First-principles data

Task: estimate the r²SCAN+SOC result for the (100) surface of LaRuGe in P4/nmm (17.2 Å film).
Answer: work function Φ 3.2 eV

Task: estimate the v2-sregTM result for a nanosheet of IrSnSe4 in No. 12 (2 monolayers).
Answer: work function Φ 5.9 eV

Q: What does DFT (LDA) give for a Ba3Al4(010) slab in No. 71 (12.7 Å thick)?
A: The work function Φ is 1.6 eV.

Q: What does optB88-vdW give for a LaIr2Ge2(100) slab in No. 129 (8.5 Å thick)?
A: The work function Φ is 4.2 eV.

Q: What does HISS give for the (001) surface of Ba2TaO4 in I4/mmm (6.6 Å film)?
A: The work function Φ is 2.5 eV.

Q: What does vdW-DF-C09 give for a Pd4Au4Bi(100) slab in No. 139 (8.7 Å thick)?
A: The work function Φ is 4.8 eV.

Task: estimate the DFT-r2SCAN result for a La3Ga3Ge(010) slab in No. 44 (8.8 Å thick).
Answer: work function Φ 3.4 eV

Task: estimate the DFT-r2SCAN result for a nanosheet of TaMoS2Te2 (remark: doubtful).
Answer: work function Φ 5.0 eV

Q: What does r²SCAN+SOC give for the (010) surface of Hf3P in Cmcm (5.1 Å film)?
A: The work function Φ is 4.1 eV.

Task: estimate the DFT-r2SCAN result for an ordered W0.4Mo0.6(110) slab in No. 139 (6.7 Å thick).
Answer: work function Φ 4.8 eV

Q: What does r²SCAN+rVV10 give for a V5Cr4Zn(101) slab in No. 123 (8.6 Å thick)?
A: The work function Φ is 3.9 eV.

Q: What does EV93 give for a MgLaRhGe2(100) slab in No. 119 (10.4 Å thick)?
A: The work function Φ is 3.2 eV.

Task: estimate the DFT-PBEsol result for a Fe2Co(11-20) slab in No. 164 (7.9 Å thick).
Answer: work function Φ 5.0 eV

Task: estimate the DFT-PBEsol result for a sheet of MnSbTe (remark: doubtful).
Answer: work function Φ 4.4 eV

Q: What does HISS give for an Y5RhAu4(110) slab in No. 123 (5.0 Å thick)?
A: The work function Φ is 3.3 eV.

Q: What does DFT-HSE06 give for a Zr2NiP2(10-10) slab in No. 194 (6.5 Å thick)?
A: The work function Φ is 3.9 eV.